DFT results

MoTaTi (P3m1) | r2SCAN | computed band gap: 0.00 eV
GaAcO3 (Imma) | r2SCAN | formation energy from the elements: -2.96 eV atom⁻¹